DFT results

r²SCAN gives GaInCa2S5 (space group #36) an average net Bader charge per Ca atom of 1.56 e, an average net Bader charge per In atom of 1.42 e, an average net Bader charge per Ga atom of 1.30 e and an average net Bader charge per S atom of -1.17 e.
r2SCAN+U predicts that Pu2NaRbI8 (space group #10) has an average net Bader charge per Rb atom of 0.83 e, an average net Bader charge per Na atom of 0.88 e, an average net Bader charge per Pu atom of 1.82 e and an average net Bader charge per I atom of -0.67 e.
r2SCAN+U gives CrAlGeO6 (space group #102) an average net Bader charge per Al atom of 2.60 e, an average net Bader charge per Cr atom of 2.23 e, an average net Bader charge per Ge atom of 2.58 e and an average net Bader charge per O atom of -1.23 e.
r²SCAN gives VCeO4Cl (space group #12) an average net Bader charge per Ce atom of 2.45 e, an average net Bader charge per V atom of 2.29 e, an average net Bader charge per O atom of -1.04 e and an average net Bader charge per Cl atom of -0.60 e.
r²SCAN gives SrCaC2O6 (space group #26) an average net Bader charge per Sr atom of 1.69 e, an average net Bader charge per Ca atom of 1.67 e, an average net Bader charge per C atom of 2.35 e and an average net Bader charge per O atom of -1.34 e.
r²SCAN gives In5Pd2Ba (space group #71) an average net Bader charge per Ba atom of 1.27 e, an average net Bader charge per Pd atom of -0.95 e and an average net Bader charge per In atom of 0.13 e.
r2SCAN+U gives Mn7W(PO4)12 (space group P1) an average net Bader charge per Mn atom of 2.17 e, an average net Bader charge per W atom of 3.36 e, an average net Bader charge per P atom of 3.90 e and an average net Bader charge per O atom of -1.36 e.
r²SCAN gives Sn4Ag3 (space group #12) an average net Bader charge per Ag atom of -0.28 e and an average net Bader charge per Sn atom of 0.21 e.
r2SCAN+rVV10 predicts that K2TlInCl4 (space group P2/m) has an average net Bader charge per K atom of 0.85 e, an average net Bader charge per Tl atom of 0.72 e, an average net Bader charge per In atom of 0.78 e and an average net Bader charge per Cl atom of -0.80 e.
r2SCAN+rVV10 gives C8H15FN6O4S (space group P-1) an average net Bader charge per C atom of 0.98 e, an average net Bader charge per H atom of 0.32 e, an average net Bader charge per O atom of -1.30 e, an average net Bader charge per N atom of -1.34 e, an average net Bader charge per S atom of 1.30 e and an average net Bader charge per F atom of -0.68 e.
r2SCAN+U predicts that FeGdCsO3 (space group #11) has an average net Bader charge per Cs atom of 0.84 e, an average net Bader charge per Gd atom of 2.06 e, an average net Bader charge per Fe atom of 1.27 e and an average net Bader charge per O atom of -1.39 e.
r2SCAN+U predicts that FeCaF6 (space group #2) has an average net Bader charge per Ca atom of 1.73 e, an average net Bader charge per Fe atom of 2.27 e and an average net Bader charge per F atom of -0.67 e.
r2SCAN+rVV10 predicts that Sn5BaTe6 (space group #12) has an average net Bader charge per Ba atom of 1.36 e, an average net Bader charge per Sn atom of 0.70 e and an average net Bader charge per Te atom of -0.81 e.
r²SCAN gives K2CdPH (space group P21/m) an average net Bader charge per K atom of 0.77 e, an average net Bader charge per Cd atom of 0.47 e, an average net Bader charge per P atom of -1.40 e and an average net Bader charge per H atom of -0.61 e.
r²SCAN predicts that TiRh2Zn (space group P4/mmm) has an average net Bader charge per Ti atom of 1.55 e, an average net Bader charge per Rh atom of -0.95 e and an average net Bader charge per Zn atom of 0.35 e.
r²SCAN predicts that Nb15Hf (space group #221) has an average net Bader charge per Hf atom of 0.68 e and an average net Bader charge per Nb atom of -0.05 e.